## a-HfO2 with an OH site density of 6.7 sites/nm², reaction OH* + Hhfac → hfac* + H2O (Hhfac = hexafluoroacetylacetone (enol)), 10 Pa gas pressure, 1.19 nm² cell
transition-state theory on r2SCAN+rVV10 results
remark: not checked against measurements; one patch of a glass that a learned potential made; other bonds change too
log10 of the prefactor of desorption of the gaseous product in s⁻¹ (250 °C): 17.1
log10 of the rate constant of desorption of the gaseous product in s⁻¹ (250 °C): -1.0

## pristine Mo(110), reaction [C5H13O2Si]* + Mo(CO)6 → [C5H13O2Si]Mo(CO)5* + CO at a full inhibitor layer of trimethoxy(propyl)silane (bound by Si(nPr)(OMe)3 → SiC5H13O2* + CH2O* + ½ H2; 2.0 per nm²), 10 Pa gas pressure, 1.54 nm² cell
transition-state theory on r2SCAN+rVV10 results
remark: not checked against measurements; with estimated vibrations
log10 of the prefactor of desorption of the gaseous product in s⁻¹ (250 °C): 19.0
log10 of the rate constant of desorption of the gaseous product in s⁻¹ (250 °C): -1.7

## amorphous SiO2 with 4.1 OH per nm², reaction O-H* + Ru(EtCp)2 → O-Ru(EtCp)* + EtCpH (Ru(EtCp)2 = bis(ethylcyclopentadienyl)ruthenium) at a full inhibitor layer of tris(dimethylamino)(methyl)silane (bound by SiMe(NMe2)3 + H* → SiC5H15N2* + C2H7N; 1.4 per nm²), less one molecule per cell,, 1.45 nm² cell, gas at 10 Pa
transition-state theory on r2SCAN+rVV10 results
remark: not checked against measurements; one patch of a glass that a learned potential made; the slab has a lower form; with estimated vibrations
log10 of the prefactor of desorption of the gaseous product in s⁻¹ (250 °C): 18.9

## Si0.5Ge0.5(100) with OH on each dimer's Si and H on its Ge, on alternate sides of the row, reaction OH* + aniline → NHPh* + H2O, 10 Pa gas pressure, 1.22 nm² cell
transition-state theory on r2SCAN+rVV10 results
remark: not checked against measurements; one random arrangement of the alloy
log10 of the prefactor of desorption of the gaseous product in s⁻¹ (250 °C): 16.0

## bare Cu(111), reaction [CH3S]* + Ru(tmm)(CO)3 → [CH3S]Ru(tmm)(CO)2* + CO (Ru(tmm)(CO)3 = tricarbonyl(trimethylenemethane)ruthenium) at a full inhibitor layer of methanethiol (bound by MeSH → CH3S* + ½ H2; 6.1 per nm²), less one molecule per cell,, 1.48 nm² cell, gas at 10 Pa
transition-state theory on r2SCAN+rVV10 results
remark: not checked against measurements; the separated products may be too high; with estimated vibrations
log10 of the prefactor of desorption of the gaseous product in s⁻¹ (250 °C): 14.5
log10 of the rate constant of desorption of the gaseous product in s⁻¹ (250 °C): 5.3